Q: What does r2SCAN+rVV10 give for tetragonal (P42/nmc) ZrO2 with Ce on 12.5% of the cation sites, with the dopants filling adjacent cation planes in turn, normal to the polar phase's a axis (stress-free, Zr28Ce4O64 cell) (remark: this method missed its lab check)?
A: The total energy difference with respect to the polar Pca2_1 polymorph is 9.6 meV per formula unit.

Task: estimate the r2SCAN+rVV10 result for ZrO<sub>2</sub> + 3.12 at.% Si (cation basis), orthorhombic Pbca, antipolar (stress-free, one quasi-random Zr31SiO64 cell) (remark: not checked against measurements).
Answer: total energy difference with respect to the polar Pca2_1 polymorph -0.7 meV per formula unit

Q: What does r2SCAN+rVV10 give for monoclinic (P21/c) HfO2 with Ce on 12.5% of the cation sites, with the dopants clustered on neighbouring sites (stress-free, Hf28Ce4O64 cell) (remark: not checked against measurements)?
A: The total energy difference with respect to the polar Pca2_1 polymorph is -13.5 meV per formula unit.

Task: estimate the GGA-PBEsol result for neodymium-doped HfO<sub>2</sub>, antipolar orthorhombic phase (Pbca), 12.5% of cation sites doped, 3.12% of oxygen sites vacant as compensation (stress-free, one quasi-random Hf28Nd4O62 cell) (remark: not checked against measurements; the polar phase is strongly distorted).
Answer: total energy difference with respect to the polar Pca2_1 polymorph -1.5 meV per formula unit

Task: estimate the r2SCAN+rVV10 result for tetragonal Hf<sub>0.5</sub>Zr<sub>0.5</sub>O<sub>2</sub>:Ce (P42/nmc, Ce at 25% of cations) (stress-free, one quasi-random Hf12Zr12Ce8O64 cell) (remark: this method missed its lab check).
Answer: total energy difference with respect to the polar Pca2_1 polymorph 0.9 meV per formula unit

Q: What does LDA give for centrosymmetric orthorhombic (Pbcn) HfO<sub>2</sub> with Sc dopants on 12.5% and Ta dopants on 12.5% of the metal sites (stress-free, one quasi-random Hf24Sc4Ta4O64 cell) (remark: not checked against measurements)?
A: The total energy difference with respect to the polar Pca2_1 polymorph is 96.4 meV per formula unit.

Q: What does r2SCAN+rVV10 give for monoclinic (P21/c) ZrO2 with Bi on 12.5% of the cation sites and compensating vacancies on 3.12% of the O sites (stress-free, one quasi-random Zr28Bi4O62 cell) (remark: not checked against measurements; the monoclinic phase is strongly distorted)?
A: The total energy difference with respect to the polar Pca2_1 polymorph is -4.3 meV per formula unit.

Q: What does HSE06 on r2SCAN+rVV10 geometries give for the tetragonal polymorph of ZrO<sub>2</sub> (P42/nmc) with 9.38% of its cation sites taken by Al and 9.38% by V (stress-free, one quasi-random Zr26Al3V3O64 cell) (remark: the same calculation in r2SCAN+rVV10 missed its lab check; the polar phase is strongly distorted; the tetragonal cell is distorted, and is tetragonal only on average)?
A: The total energy difference with respect to the polar Pca2_1 polymorph is -49.4 meV per formula unit.

Q: What does LDA give for HfO<sub>2</sub> with the monoclinic P21/c structure and dual cation substitution by In (12.5%) and Nb (12.5%) (stress-free, one quasi-random Hf24In4Nb4O64 cell) (remark: not checked against measurements)?
A: The total energy difference with respect to the polar Pca2_1 polymorph is -35.3 meV per formula unit.

Task: estimate the LDA result for monoclinic (P21/c) Hf0.5Zr0.5O2 with Sc on 6.25% of the cation sites and compensating vacancies on 1.56% of the O sites (stress-free, one quasi-random Hf15Zr15Sc2O63 cell) (remark: not checked against measurements).
Answer: total energy difference with respect to the polar Pca2_1 polymorph -43.3 meV per formula unit

Task: estimate the r2SCAN+rVV10 result for tetragonal P42/nmc Hf<sub>0.5</sub>Zr<sub>0.5</sub>O<sub>2</sub> with Fe substituting 18.8% of the cation sites and charge-compensating vacancies on 4.69% of the O sites (stress-free, one quasi-random Hf13Zr13Fe6O61 cell) (remark: this method missed its lab check; the tetragonal cell is distorted, and is tetragonal only on average).
Answer: total energy difference with respect to the polar Pca2_1 polymorph -21.4 meV per formula unit

Q: What does HSE06 on r2SCAN+rVV10 geometries give for cation-anion co-doped ZrO<sub>2</sub> (Y on 3.12% of metal sites, F on 1.56% of anion sites) in the antipolar orthorhombic Pbca phase (stress-free, one quasi-random Zr31YO63F cell) (remark: not checked against measurements)?
A: The total energy difference with respect to the polar Pca2_1 polymorph is -6.2 meV per formula unit.

Q: What does HSE06 on r2SCAN+rVV10 geometries give for HfO<sub>2</sub> + 6.25 at.% Ce (cation basis), orthorhombic Pbca, antipolar (stress-free, one quasi-random Hf30Ce2O64 cell) (remark: not checked against measurements)?
A: The total energy difference with respect to the polar Pca2_1 polymorph is -9.1 meV per formula unit.

Q: What does r2SCAN+rVV10 give for ZrO<sub>2</sub> with the monoclinic P21/c structure and dual cation substitution by Gd (6.25%) and Nb (6.25%) (stress-free, one quasi-random Zr28Gd2Nb2O64 cell) (remark: not checked against measurements)?
A: The total energy difference with respect to the polar Pca2_1 polymorph is -24.8 meV per formula unit.

Task: estimate the GGA-PBEsol result for Y,Ti-codoped t-ZrO<sub>2</sub> (P42/nmc) with 6.25% Y and 3.12% Ti on the cation sublattice and 1.56% of O sites vacant for charge compensation (stress-free, one quasi-random Zr29Y2TiO63 cell) (remark: the same calculation in r2SCAN+rVV10 missed its lab check).
Answer: total energy difference with respect to the polar Pca2_1 polymorph -13.0 meV per formula unit

Task: estimate the r2SCAN+rVV10 result for antipolar orthorhombic (Pbca) ZrO2 with Ga on 12.5% of the cation sites and compensating vacancies on 3.12% of the O sites (stress-free, one quasi-random Zr28Ga4O62 cell) (remark: not checked against measurements; the polar phase is strongly distorted).
Answer: total energy difference with respect to the polar Pca2_1 polymorph 25.2 meV per formula unit

Q: What does HSE06 on r2SCAN+rVV10 geometries give for monoclinic (P21/c) HfO2 with Al on 6.25% of the cation sites and compensating vacancies on 1.56% of the O sites, with the dopants filling adjacent cation planes in turn, normal to the polar phase's c axis (stress-free, Hf30Al2O63 cell) (remark: not checked against measurements)?
A: The total energy difference with respect to the polar Pca2_1 polymorph is -60.9 meV per formula unit.

Task: estimate the GGA-PBEsol result for tetragonal (P42/nmc) HfO2 with Cd on 3.12% of the cation sites and compensating vacancies on 1.56% of the O sites (stress-free, one quasi-random Hf31CdO63 cell) (remark: the same calculation in r2SCAN+rVV10 missed its lab check; the tetragonal cell has distorted in this method).
Answer: total energy difference with respect to the polar Pca2_1 polymorph 56.5 meV per formula unit

Task: estimate the GGA-PBEsol result for Sn-doped Pbcn ZrO<sub>2</sub> (25 cat.% Sn) (stress-free, one quasi-random Zr24Sn8O64 cell) (remark: not checked against measurements).
Answer: total energy difference with respect to the polar Pca2_1 polymorph 14.6 meV per formula unit

Q: What does LDA give for HfO<sub>2</sub> + 6.25 at.% Sn (cation basis), orthorhombic Pbca, antipolar (stress-free, one quasi-random Hf30Sn2O64 cell) (remark: not checked against measurements)?
A: The total energy difference with respect to the polar Pca2_1 polymorph is -17.8 meV per formula unit.

Task: estimate the LDA result for tetragonal P42/nmc ZrO<sub>2</sub> with Fe substituting 18.8% of the cation sites and charge-compensating vacancies on 4.69% of the O sites (stress-free, one quasi-random Zr26Fe6O61 cell) (remark: the same calculation in r2SCAN+rVV10 missed its lab check; the tetragonal cell is distorted, and is tetragonal only on average; an electronic state is unsure).
Answer: total energy difference with respect to the polar Pca2_1 polymorph -46.9 meV per formula unit

Task: estimate the r2SCAN+rVV10 result for co-substituted orthorhombic HfO<sub>2</sub> (space group Pbcn, No. 60) with cation-site occupancies of 3.12% La and 3.12% Sc and 1.56% of the O sublattice unoccupied to balance the charge (stress-free, one quasi-random Hf30LaScO63 cell) (remark: not checked against measurements).
Answer: total energy difference with respect to the polar Pca2_1 polymorph 74.4 meV per formula unit

Task: estimate the GGA-PBEsol result for tetragonal P42/nmc Hf<sub>0.5</sub>Zr<sub>0.5</sub>O<sub>2</sub> with Ga substituting 6.25% of the cation sites and charge-compensating vacancies on 1.56% of the O sites (stress-free, one quasi-random Hf15Zr15Ga2O63 cell) (remark: the same calculation in r2SCAN+rVV10 missed its lab check).
Answer: total energy difference with respect to the polar Pca2_1 polymorph 12.6 meV per formula unit

Task: estimate the HSE06 on r2SCAN+rVV10 geometries result for centrosymmetric orthorhombic (Pbcn) ZrO<sub>2</sub> with In dopants on 6.25% and Ta dopants on 6.25% of the metal sites (stress-free, one quasi-random Zr28In2Ta2O64 cell) (remark: not checked against measurements).
Answer: total energy difference with respect to the polar Pca2_1 polymorph 22.1 meV per formula unit

Q: What does LDA give for the P21/c monoclinic phase of HfO<sub>2</sub> with Ni dopants at 9.38% of cation sites and charge-neutralizing O vacancies at 4.69% of sites (stress-free, one quasi-random Hf29Ni3O61 cell) (remark: not checked against measurements)?
A: The total energy difference with respect to the polar Pca2_1 polymorph is -32.1 meV per formula unit.

Q: What does HSE06 on r2SCAN+rVV10 geometries give for Sn-doped monoclinic HfO<sub>2</sub> (P21/c) with 3.12% of cation sites doped and uncompensated O vacancies on 3.12% of O sites (stress-free, one quasi-random Hf31SnO62 cell) (remark: not checked against measurements)?
A: The total energy difference with respect to the polar Pca2_1 polymorph is -73.1 meV per formula unit.

Task: estimate the HSE06 on r2SCAN+rVV10 geometries result for tetragonal (P42/nmc) HfO2 with Sn on 6.25% of the cation sites and uncompensated vacancies on 3.12% of the O sites (stress-free, one quasi-random Hf30Sn2O62 cell) (remark: the same calculation in r2SCAN+rVV10 missed its lab check).
Answer: total energy difference with respect to the polar Pca2_1 polymorph 41.6 meV per formula unit

Q: What does HSE06 on r2SCAN+rVV10 geometries give for cobalt-doped ZrO<sub>2</sub>, antipolar orthorhombic phase (Pbca), 9.38% of cation sites doped, 4.69% of oxygen sites vacant as compensation (stress-free, one quasi-random Zr29Co3O61 cell) (remark: not checked against measurements)?
A: The total energy difference with respect to the polar Pca2_1 polymorph is -12.3 meV per formula unit.

Task: estimate the LDA result for Ti-doped Pbcn HfO<sub>2</sub> (25 cat.% Ti) (stress-free, one quasi-random Hf24Ti8O64 cell) (remark: not checked against measurements).
Answer: total energy difference with respect to the polar Pca2_1 polymorph 45.1 meV per formula unit

Task: estimate the r2SCAN+rVV10 result for C-doped m-Hf<sub>0.5</sub>Zr<sub>0.5</sub>O<sub>2</sub> (P21/c), 3.12 cat% C (stress-free, one quasi-random Zr16Hf15CO64 cell) (remark: not checked against measurements).
Answer: total energy difference with respect to the polar Pca2_1 polymorph -40.3 meV per formula unit

Q: What does r²SCAN give for ZrO<sub>2</sub> with the monoclinic P21/c structure and dual cation substitution by Ca (3.12%) and Ta (6.25%) (stress-free, one quasi-random Zr29Ta2CaO64 cell) (remark: not checked against measurements)?
A: The total energy difference with respect to the polar Pca2_1 polymorph is -47.5 meV per formula unit.

Q: What does HSE06 on r2SCAN+rVV10 geometries give for lanthanum-doped HfO<sub>2</sub>, antipolar orthorhombic phase (Pbca), 6.25% of cation sites doped, 1.56% of oxygen sites vacant as compensation (stress-free, one quasi-random Hf30La2O63 cell) (remark: not checked against measurements)?
A: The total energy difference with respect to the polar Pca2_1 polymorph is -5.5 meV per formula unit.